Calculated properties

We ran hybrid DFT (HSE06) on cubic AuIrV6 in #200 and found that its D(E) averaged from about 0.4 eV below to about 0.4 eV above EF is 0.794 states/eV per atom. We ran r2SCAN+rVV10 on Be2Zn3SSe4 in I-4m2 and found that its cell volume per atom is 19.6 Å3/atom. When monoclinic Al4Ga4N5As3 in #8 is calculated with DFT (PBEsol), the D(E) averaged from about 0.4 eV below to about 0.4 eV above EF is 0.082 states/eV per atom. We ran r2SCAN+SOC on a neutral Pt vacancy in tetragonal Zn4Pt2Sr in #136 (periodic cell with 28 atoms) and found that its D(E) averaged from about 0.4 eV below to about 0.4 eV above EF is 0.300 states/eV per atom. We ran Stillinger-Weber (force field) on orthorhombic Zn3Se2Te in #22 and found that its cell volume per atom is 24.7 Å3/atom. When Cu on the Zn site (site 2 of 2) in rhombohedral BiZn2ScO6 in #146 (1 out of 8) is calculated with hybrid DFT (HSE06) (remark: doubtful), the calculated widest DOS gap near the Fermi level EF is 2.205 eV. We ran rMS-RPBEl on Si on the Ga site (site 3 of 3) in orthorhombic Ga4Pt3IrLa2 in #21 (1 out of 12) (remark: doubtful: it includes the strain energy of another functional's geometry) and found that its substitution energy is -0.73 eV. We ran DFT (PBEsol) on Br on the Cl site in cubic TlNaFr2Cl6 in #225 (dopant: Br, 4.17%) (remark: doubtful) and found that its calculated widest DOS gap near the Fermi level EF is 2.582 eV. When monoclinic Pt4Hf2Mg2SbAs3 in #5 is calculated with PET-OMAD-S (machine-learned potential), the K0 is 116 GPa. We ran r2SCAN+D3(BJ)-ATM on a (101) slab of tetragonal ZrCu2F8 in #97 (14.1 Å thick film) and found that its ionization potential (IP) is 8.40 eV. When FrRbK2Br3Cl in Pm is calculated with LAK (remark: doubtful: it includes the strain energy of another functional's geometry), the mixing energy relative to FrRbK2Cl4 and FrRbK2Br4 in the P2/m structure is 1.396 meV per atom. When a neutral Pd vacancy in cubic Pd3CdO4 in #223 (32-site supercell, all Δμ = 0 relative to the elemental phases) is calculated with PET-OMat-S (machine-learned potential), the E_form is 0.87 eV. When Si on the Ga site (site 3 of 4) in monoclinic Al3Ga4N5P2 in #8 (1 out of 8) is calculated with r2SCAN+D3(BJ), the substitution energy is 0.23 eV. We ran hybrid DFT (HSE06) on neutral interstitial O in tetragonal ordered W0.75Mo0.25 in #123 (periodic cell with 32 atoms) and found that its D(E) averaged from about 0.4 eV below to about 0.4 eV above EF is 0.362 states/eV per atom. When a (11-20) slab of ilmenite-type nickel titanium trioxide (5.0 Å thick film) is calculated with hybrid DFT (HSE06) (remark: not the ground state), the calculated band-gap energy is 3.48 eV. We ran DFT (PBEsol) on Ta substituting for Sc in LaSc2In3 in P4/mmm (1 in 8) and found that its a-axis length is 3.557 angstrom, its unit cell dimension c is 11.26 angstrom, its average distance from the impurity site to the 14 nearest atoms is 3.245 angstrom and its relative change in volume per atom is -1.375 %.